Formula, Space group, System, Method, Formation enthalpy [eV atom⁻¹]
Ba4PtTi3O12, R-3m, -, DFT-PBEsol, -2.8
trigonal Bi2SbSe3, P-3m1, -, r2SCAN+rVV10, -0.4
tetragonal CdAg2GeSe4, I-4, -, DFT-HSE06, -0.4
rhombohedral AlZnPS, R3m, -, DFT-r2SCAN, -0.9
monoclinic In2Cs3I7, C2/m, -, r2SCAN+rVV10, -1.1
rhombohedral InNaO2, R-3m, -, r2SCAN+rVV10, -1.9
orthorhombic V2Si, Pnma, no spin, DFT-r2SCAN, -0.5
trigonal NbTi2O6, P-31m, -, DFT-r2SCAN, -3.1
cubic Bi8AuPd8Y7, F-43m, -, DFT-r2SCAN, -0.9
Y2Si, Pnma, -, DFT-r2SCAN, -0.6
GaAl35As18P18, Pm, -, r2SCANh, -0.7
CaMgTi2O6, P42/nmc, -, DFT-r2SCAN, -3.3